Simulation summary

Q: What does DFT-PBEsol give for a single Cu adatom on the Ru_0.75Co_0.25 top layer of Ru(0001) (remark: the added element's arrangement is assumed)?
A: The shortest distance to an Ru atom at the transition state of the lowest-barrier hop is 2.42 Å, the saddle-point height over the outermost atom of the clean surface, lowest-energy hopping path is 1.97 Å, the QTAIM (Bader) charge at the saddle point of the lowest-barrier hop is 0.06 e and the absolute Hirshfeld spin moment of the adatom at the saddle point of the easiest hop is 0.01 μB.

Q: What does r2SCAN-D4/SMD//B3LYP-D4 give for the silicon nitride wet-etch step in which aqueous F⁻ with NH$_4$⁺ breaks the Si-N bond of the model cluster Si(OH)$_3$-NH$_2$ (1 M pre-complexed etchant, +3 explicit H2O, associative route) (remark: this method missed its lab check; the change with temperature is unreliable; ωB97M-V's Si-N barriers are far below those from measured etch rates)?
A: The lg(k/s⁻¹) per bond from Eyring theory at 80 °C and c(preassociated etchant) = 1 mol/L is 6.8.

Q: What does r2SCAN ΔSCF on r2SCAN+rVV10 geometries give for a surface O atom (bonded to 2 Zr, and to Mo of the adsorbate; 0.2 Å below the adsorbate-free surface's top heavy atom) beside the adsorbed product of the step O-H* + MoO2Cl2 → O-MoO2Cl* + HCl on hydroxylated monoclinic ZrO2(001), with 7.5 bridging OH per nm² (coverage 0.93 per nm²) (remark: its lab check passed, but had no case like this; the product may have lower forms)?
A: The E$_B$(O 1s) (adsorbate-free surface E$_{vac}$ = 0, calibrated to one experimental line) is 535.68 eV, the O 1s core-level shift with respect to the substrate line is 0.65 eV, the O 1s initial-state shift vs. the substrate line is 0.58 eV and the ΔBE_final(O 1s) vs. substrate peak is 0.07 eV.

Task: estimate the r2SCAN-D4//ωB97X-D3(BJ) result for the exit-channel complex of the gas-phase IrCl3 + Zn(C2H5)2 → Ir(C2H5)Cl2 + Zn(C2H5)Cl ligand exchange (triplet spin state) (remark: not checked against measurements; strong spin-orbit coupling is left out).
Answer: enthalpy at 298 K with respect to the infinitely separated reactants -251.3 kJ mol⁻¹